With ωB97X-D3(BJ), we obtain for the gas-phase protonolysis TS for HfCl<sub>4</sub> + HCOOH → Hf(HCOO)Cl<sub>3</sub> + HCl (singlet path) a magnitude of the imaginary frequency of 129 cm-1 and a total Hirshfeld charge on the first reactant's atoms of 0.09 e. Calculations on Mg in place of Al paired with Hf in place of Al at the 180° domain wall on (11-20) in wurtzite AlN (the armchair inversion boundary, charge 0, defect at (0.333, 0.667, 0) and (-0.667, -0.333, 0) of the non-polar parent's cell, one defect per 107 Å² of wall) with r2SCAN+rVV10 (remark: not checked against measurements) yield a binding energy to the wall (positive if they attract) of -0.010 eV and a size of its energy difference between the two domains of 0.000 eV. With r²SCAN, we obtain for a •C≡Si3 center with H added close to the SiO<sub>2</sub>/4H-SiC{0001} interface of model 3 (0.9 Å into the 4H-SiC from interface 2, the C face, (000-1), of 4H-SiC against SiO2) (remark: one site in one model; a lower structure may be missing; the same calculation in HSE06 missed its lab check) a passivation reaction energy (negative if exothermic) exchanging atoms with H2 molecules (Fermi level at mid-gap of 4H-SiC) of -2.07 eV. Calculations on the aqueous cleavage of the Si-O bond of Si(OSiH3)F2-OSiH3 (a cluster model of SiO2) by water (helped by F⁻) (3 further explicit waters, etchant at 1 mol/L, associative path) with B3LYP-D4/C-PCM (remark: this method missed its lab check) yield a Gibbs energy rise at 25 °C (between the two points that set ωB97M-V's barrier) of 45.5 kJ/mol. With r2SCAN+rVV10, we obtain for the reaction N-[C2H6ClSi]* + MoO2Cl2 → N-MoOCl2(O[C2H6ClSi])* at a full inhibitor layer of dichlorodimethylsilane (bound by SiMe2Cl2 + H* → SiC2H6Cl* + HCl; 2.6 per nm²) on NH<sub>2</sub>/NH-terminated amorphous Si<sub>3</sub>N<sub>4</sub> (4.3 NH<sub>2</sub>/nm², 4.3 NH/nm²) (1.16 nm² cell) (remark: an unconfirmed saddle; one patch of a glass that a learned potential made; the slab has a lower form) a Bader charge of the reacting N atom at the transition state of -2.10 e, a Bader charge of the reacting Si atom at the transition state of 2.98 e, a Bader charge of the reacting Mo atom at the transition state of 2.56 e and a Bader charge of the reacting O atom at the transition state of -1.22 e. With LAK ΔSCF on r2SCAN geometries, we obtain for an In atom (with a share of the trapped electrons; neighbours O at 2.15, 2.21, 2.21 and 2.25 Å; nearest metal In at 3.01 Å; 1.31 Å from the defect) at an O vacancy (charge 0; the missing O was bonded to 3 In; nearest metals In at 1.3 Å, In at 1.9 Å, In at 2.6 Å, In at 3.6 Å and Zn at 3.8 Å) in amorphous In-Ga-Zn oxide (In:Ga:Zn = 3:1:2) (remark: not checked against measurements; a learned potential made the glass) a core-level In 3d binding-energy shift (relative to its element's mean in the defect-free film) of -0.26 eV. With scalar-relativistic r2SCAN, we obtain for an isolated pair of neutral Mg and Te atoms (lowest electronic state found, spin-unrestricted) an expectation value of S² (0.2 Å apart) of 0.00, an expectation value of S² (0.25 Å apart) of 0.00, an expectation value of S² (0.3 Å apart) of 2.01, an expectation value of S² (0.35 Å apart) of 2.00, an expectation value of S² (0.45 Å apart) of 2.01 and an expectation value of S² (0.5 Å apart) of 2.01. With optB88-vdW//r2SCAN+rVV10, we obtain for the reaction [C4H9S]* + MoO2Cl2 → Cl* + [C4H9S]MoO2Cl at a full inhibitor layer of butanethiol (bound by BuSH → C4H9S* + ½ H2; 5.4 per nm²) on bare Pt(111) (1.67 nm² cell) (remark: not checked against measurements; from a constrained structure, not a true saddle; the top may be a constrained point on the way into the layer) a transition-state energy (relative to the separated reactants) of 1.32 eV. With rev-vdW-DF2, we obtain for O in place of one Ta atom 1.3 Å below the Al-terminated Al3Ta(110) surface (O relaxes off the site) (remark: this method missed its lab check on pure metals; metastable, as the impurity lies lower away from the site) a substitution energy (O taken from gaseous H2O minus H2, Ta returned to solid Ta) of 0.36 eV and a segregation energy (from the like site 4.0 Å deep, negative if this site is favored) of -0.21 eV. Calculations on a C atom (bonded to 2 N, and to Ru of the surface) of intact adsorbed 1,3-dimethylimidazol-2-ylidene on H/Ru(0001) (1 ML, fcc hollow) (coverage 0.99 per nm²) with PBEsol ΔSCF on r2SCAN+rVV10 geometries (remark: its lab check passed, but had no case like this; at best metastable, as a reacted form is lower) yield a core-level C 1s binding energy (from the Fermi level, calibrated to one measured line) of 286.10 eV. With r2SCAN with HSE06 band edges, we obtain for B on Dy's site in Dy2O3 [Ia-3] (on the 8a site with 6 O neighbours at a mean 2.28 Å, with chemical potentials relative to the elements of 0 eV for B and 0 eV for Dy) (remark: an unsure finite-size correction; the guest's 4f shell is frozen; not checked against measurements) a formation energy with Fermi level at valence band top (charge +4) of 2.41 eV. With optB88-vdW//rev-vdW-DF2, we obtain for CH<sub>3</sub>CH<sub>2</sub>CH<sub>2</sub>CH* → CH<sub>3</sub>CH<sub>2</sub>CH<sub>2</sub>C* + H* on Co(0001) (remark: the same calculation in rev-vdW-DF2 missed its lab check) an activation barrier from the adsorbed reactant of 0.13 eV. Calculations on an O atom (bonded to 3 Ga; 2.93 Å from the defect) at an O vacancy (charge 0; the missing O was bonded to 1 In and 2 Ga; nearest metals Ga at 1.4 Å, In at 1.7 Å, Ga at 2.9 Å, Zn at 3.3 Å and Ga at 3.4 Å) in amorphous phase of In-Ga-Zn-O with 1:2:1 cation stoichiometry with LAK on r2SCAN geometries (remark: such values missed their lab check; a learned potential made the glass) yield a quadrupole coupling C_Q of ¹⁷O of 3.40 MHz. Calculations on HNCO adsorbed on the hydroxylated α-Al<sub>2</sub>O<sub>3</sub> (0001) surface (15.3 bridging OH nm⁻²) (coverage 0.73 per nm², intact) with r2SCAN+rVV10 (remark: not checked against measurements) yield an adsorption energy (negative if bound) of -0.68 eV. Calculations on Hf-alloyed SrTiO<sub>3</sub> perovskite with 1 Hf on the Ti sublattice per 4 formula units ((111) film at 0% biaxial strain, space group P1, pseudocubic axes a ≤ b ≤ c) with PBEsol (remark: the same calculation in PBEsol on the r2SCAN+rVV10 structure missed its lab check; for one orientation of the dopants) yield an optical permittivity along a of 5.55, an optical permittivity along b of 5.56 and an optical permittivity along c of 5.44. Calculations on a free-standing (001) film of 6 cation layers cut from monoclinic (P21/c) ZrO2 (at -1.5% biaxial strain, bare) with r2SCAN+rVV10 (remark: not checked against measurements) yield an effective coordination number in cation layer 1 (counted from the surface, mean of both faces) of 4.8, an effective coordination number in cation layer 2 (counted from the surface, mean of both faces) of 6.1 and an effective coordination number in cation layer 3 (counted from the surface, mean of both faces) of 6.4. With r2SCAN+rVV10, we obtain for wurtzite AlN with 8.33% Ca and 8.33% Hf on the cation sublattice ((0001) film at -1% biaxial strain, one quasi-random Al40Ca4Hf4N48 cell) an effective coordination number of N of 3.7 and a mean bond length of N of 1.908 Å. With r2SCAN+rVV10, we obtain for Y-substituted wurtzite AlN (25% cation-site substitution) (stress-free, one quasi-random Al36Y12N48 cell, uniform polarization reversal through the layered hexagonal structure) (remark: not checked against measurements) a switching barrier of 234.2 meV per formula unit and an energy of the reversed state relative to the start, with the dopants left in place of 10.8 meV per formula unit. With rev-vdW-DF2, we obtain for a single Al atom adsorbed on a suspended 2H-MoS<sub>2</sub> monolayer (remark: depends on the cell's size; a carrier spreads over the cell; not checked against measurements) a binding energy of the free neutral atom to the sheet (positive if bound) of 1.60 eV. Calculations on the reaction O-[C10H23Si]* + Ru(EtCp)2 → O-Ru(EtCp)* + [C10H23Si]EtCp (Ru(EtCp)2 = bis(ethylcyclopentadienyl)ruthenium) at a full inhibitor layer of (dimethylamino)dimethyl(octyl)silane (bound by SiMe2(nOct)(NMe2) + H* → SiC10H23* + C2H7N; 0.7 per nm²) on methylated amorphous SiO2 (a model of SiOCH), with 2.8 Si-CH3 and 1.4 OH per nm² (1.45 nm² cell, gas at 10 Pa) with transition-state theory on HSE06-D3(BJ)//r2SCAN+rVV10 (remark: not checked against measurements; a higher saddle may lie on the way; from a constrained structure, not a true saddle; one patch of a glass that a learned potential made; the slab may have a lower form; with estimated vibrations) yield a log10 of the rate constant of the reaction from the adsorbed state in s⁻¹ (250 °C) of -22.6. With r²SCAN, we obtain for an In atom (neighbours O at 2.14, 2.17, 2.17, 2.22 and 2.52 Å; H at 1.83 Å; nearest metal Zn at 2.99 Å; 1.83 Å from the defect) at an O vacancy holding one H (charge -1; as H on metal; the missing O was bonded to 3 In; nearest metals In at 2.0 Å, In at 2.2 Å, In at 2.3 Å, Ga at 3.2 Å and Zn at 3.6 Å) in amorphous InGaZnO4 of low density (4.75 g/cm³) (remark: not checked against measurements; a learned potential made the glass; it may ionize in a larger cell; metals trap two of the electrons, and in HSE06 such forms are almost never as stable as charge +1; without the cell's charged background, about 0.2 eV higher per unit of positive charge; with the core hole its sign may differ) an initial-state In 1s binding-energy shift (relative to its element's mean in the defect-free film) of 0.34 eV and an initial-state In 1s binding-energy shift (relative to the same atom without the defect) of 0.19 eV. With PBEsol, we obtain for Ga-substituted wurtzite AlN (50% cation-site substitution) (stress-free, one quasi-random Al24Ga24N48 cell, single domain) (remark: the same calculation in r2SCAN+rVV10 missed its lab check) a piezoelectric constant d33 of 3.8 pm/V, a piezoelectric constant d31 of -1.8 pm/V, a piezoelectric constant d15 of -3.4 pm/V and a piezoelectric constant d33,f of a clamped film (along c) of 2.88 pm/V. With r2SCAN+rVV10, we obtain for a parallel bilayer of PtSe2 on HfS2 in AbC AbC stacking (sites lettered from the bottom, anions in capitals, strained to a common lattice) (remark: not checked against measurements) a computed band gap of 0.77 eV. Calculations on the gas-phase dissociative ionization e⁻ + MgI(NH2) → MgI + NH2⁺ + 2 e⁻ with PBE0-D3(BJ)//ωB97X-D3(BJ) (remark: not checked against measurements) yield a thermochemical threshold energy at 0 K of 14.40 eV.